Simulation summary

GaZnAsS(11-20) slab (R3m, No. 160) / r²SCAN+rVV10 / ionisation energy: 5.4 eV
Sb2O9S2(001) slab (P4_12_12, No. 92) / r2SCAN / ionisation energy: 7.2 eV
Sr2NaSbO(101) slab (P4/mmm, No. 123) / r²SCAN+rVV10 / ionisation energy: 2.5 eV
InNaCs2As2(010) slab (Ibam, No. 72) / r²SCAN+rVV10 / ionisation energy: 1.8 eV